Simulation summary

1. 4H-SiC: a calculation of effective masses (r2SCAN on HSE06's structure, without spin-orbit coupling) density-of-states mass of the electrons 0.77 mₑ, density-of-states mass of the holes 2.34 mₑ, mean hole mass 1.27 mₑ, electrons' least distance to the next band, among the states near their edge 0.11 eV, electron mass in the lightest direction 0.34 mₑ, electron mass in the heaviest direction 0.38 mₑ [experiment: hole mass = 1 m_e (4H, density-of-states), electron mass = 0.36 m_e (4H, 300 K)]